Simulation summary

We ran r²SCAN on V$_2$Pt$_3$ (space group I4/mmm, no. 139) and found that its K$_0$ is 258 GPa.
We ran SevenNet-0 (machine-learned potential) on La4Ga2O (space group I4/mmm) and found that its K$_0$ is 62 GPa.
We ran GGA-PBEsol on In$_3$Ga$_2$AsP$_4$ (space group R3m, no. 160) and found that its K$_0$ is 69 GPa.
When NaCl-type baria is calculated with AFQMC, the K$_0$ is 79 GPa. In the lab, it shows a bulk modulus of 68.5 GPa.
When BaCa$_2$Bi$_2$ (space group P-3m1, no. 164) is calculated with PET-MAD-S 1.6+D3(BJ) (machine-learned potential), the K$_0$ is 28 GPa.
We ran MACE-MPA-0 (machine-learned potential) on ZnInGaSe$_4$ (space group I-4, no. 82) and found that its K$_0$ is 36 GPa.
When ZrTe$_4$ (space group P4/mcc, no. 124) is calculated with PET-OMAD-S (machine-learned potential), the K$_0$ is 31 GPa.
When Zr$_3$SSe$_3$Te$_2$ (space group P3m1, no. 156) is calculated with rVV10, the K$_0$ is 33 GPa.
We ran PET-OMAD-S+D3(BJ) (machine-learned potential) on Ba$_2$Cu$_2$Cd$_2$S$_5$ (space group C2/m, no. 12) and found that its K$_0$ is 45 GPa.
When Ni$_2$CuIn (space group P4/mmm, no. 123) is calculated with r²SCAN, the K$_0$ is 162 GPa.
When WMo$_2$S$_5$Se (space group P3m1, no. 156) is calculated with GFN1-xTB (tight binding) (remark: doubtful: it relaxed to a cell whose proportions differ from the given one's by over 8%), the K$_0$ is 56 GPa.
When Na$_2$PdS$_2$ (space group Immm, no. 71) is calculated with GGA-PBEsol, the K$_0$ is 43 GPa.
When GaAl$_5$P$_3$Bi$_3$ (space group Pmm2, no. 25) is calculated with GGA-PBEsol, the K$_0$ is 58 GPa.
We ran rVV10 on AuIn2SbTe2 (space group I-4m2) and found that its K$_0$ is 40 GPa.
We ran GGA-PBEsol on ordered Ge$_{0.125}$Si$_{0.875}$ (space group Cmm2, no. 35) and found that its K$_0$ is 83 GPa.
When CsRbCd$_2$P$_2$ (space group P4mm, no. 99) is calculated with PBEsol0+SOC, the K$_0$ is 26 GPa.
We ran HSE on Be$_2$Pb$_2$P$_3$Sb (space group C2, no. 5) and found that its K$_0$ is 65 GPa.
We ran GGA-PBEsol on MgCdZnSe$_3$ (space group P1, no. 1) and found that its K$_0$ is 54 GPa.
We ran SOGGA11 on PbSn$_3$Se$_2$S$_2$ (space group Cmmm, no. 65) and found that its K$_0$ is 65 GPa.
We ran GGA-PBEsol on ordered Ta$_{1.5}$Nb$_{1.5}$Ir (space group Pmm2, no. 25) and found that its K$_0$ is 251 GPa.
When InAl$_4$P$_4$Sb (space group R3m, no. 160) is calculated with LDA, the K$_0$ is 76 GPa.
When ScAlTa2O8 (space group P2/m) is calculated with PET-OMAD-S (machine-learned potential), the K$_0$ is 207 GPa.
We ran HSE on V5Si (space group R-3m) and found that its K$_0$ is 205 GPa.
We ran GGA-PBEsol on Sn$_2$Ge$_2$STe$_3$ (space group R3m, no. 160) and found that its K$_0$ is 43 GPa.